First-principles data

| formula | space group | case | theory | remark | result |
|---|---|---|---|---|---|
| H2(a) → 2 H(a), CoSi(100), Co/Si termination | - | - | optB88-vdW//rev-vdW-DF2 | not checked against measurements | reaction energy with each species adsorbed separately 0.20 eV |
| ruthenium | P6_3/mmc, hexagonal | vacancy-trapped chlorine, relative to the vacancy-free host, Cl adjacent to 9 Ru, HCl as Cl source and H2 as by-product | r2SCAN+rVV10 on rescaled r2SCAN geometries | not checked against measurements | dissolution energy neglecting zero-point vibrations 4.49 eV; solution energy including r2SCAN zero-point energy 4.48 eV |
| gas-phase reaction TaCl5 → TaCl4 + Cl | - | - | ωB97M-V//PBE0-D3(BJ) | - | ΔH_rxn at 298 K 341.2 kJ mol⁻¹ |
| wurtzite GaN doped with Hf (6.25% of cation sites), charge-compensated by cation vacancies (2.08% of cation sites) | - | cell and ions relaxed to zero stress, single Ga44Hf3N48 SQS cell | DFT-PBEsol | not checked against measurements | stiffened longitudinal acoustic velocity along c 7.29 km/s |
| non-crystalline In–Ga–Zn oxide with [In]:[Ga]:[Zn] = 4:2:3 | - | O atom (bonded to 2 In and 2 Zn; 3.36 Å from the defect) at interstitial H (charge +1; as a hydroxyl; nearest metals Zn at 2.5 Å, Zn at 2.7 Å, Zn at 2.8 Å, In at 2.9 Å and Ga at 3.6 Å) | DFT-r2SCAN | not checked against measurements; a learned potential made the glass; without the cell's charged background, about 0.2 eV higher per unit of positive charge; with the core hole its sign may differ | initial-state oxygen 1s core-electron binding energy minus its mean value in the film without defects 0.44 eV; initial-state O 1s core-level binding energy shift relative to the same atom in the defect-free structure 0.38 eV |
| Al(NMe2)3 adsorbed on amorphous Al2O3 with 7.2 OH per nm² | - | molecularly adsorbed at 0.90 per nm² | RPBE-D3//r2SCAN+rVV10 | not checked against measurements; one small patch, and a learned potential made the glass; counts from the monomer, though the vapour can be largely dimers; the surface is metastable, as it has a lower form; at best metastable, as a reacted form is lower in r2SCAN+rVV10; a bond of the surface opens | electronic adsorption energy ΔE_ads, exothermic negative -2.15 eV |
| regular network O atom close to the interface of amorphous HfO2 on amorphous In2O3 | - | 1.6 Å into the amorphous In2O3 from interface 2, total charge +1, reaction: O-H → H on another O, sought towards the channel's middle | r2SCAN + transition-state theory with a kT/h prefactor | one path at one site in one model; the reactants have a lower arrangement; not checked against measurements | log10(kf/s⁻¹) with zero-point energy correction at 125 °C 10.3; log10(kf/s⁻¹) with zero-point energy correction at 400 °C 11.6 |
| hexagonal gallium nitride | - | Au_{Ga}, N↑ − N↓ equivalent to 2 μB at q = 0 and 1 μB at q = -1 | DFT-HSE06 | such values missed their lab check | ΔE_rel at q = 0, initial geometry q = -1 0.44 eV; Huang-Rhys parameter for charge state 0, from the relaxed geometry of charge state -1 16; energy of the effective phonon mode at charge 0, 1D configuration coordinate for the 0/-1 transition 20 meV; ΔE_rel at q = -1, initial geometry q = 0 0.45 eV; Huang-Rhys parameter for charge state -1, from the relaxed geometry of charge state 0 16; energy of the effective phonon mode at charge -1, 1D configuration coordinate for the 0/-1 transition 21 meV |